PBE+D3(BJ) predicts that O_{i} (q = 0) in PtS2Se2Ta [P-3m1] (24-atom cell, chemical potentials of the pure elements) has an energy of formation of -0.23 eV.
GGA-PBEsol predicts that a (1 1 0)-oriented surface of cassiterite (O2Sn) (d_slab = 10.1 Å) has a surface energy per unit area of 1.21 J m⁻².